Simulation summary

Formula & Symmetry & Method & Atomic volume [Å3/atom] \\
\hline
hexagonal ZrAl$_2$ & No. 194 & r2SCAN & 17.6 \\
K2NaInBr6 & P21/c & r²SCAN+rVV10 & 30.8 \\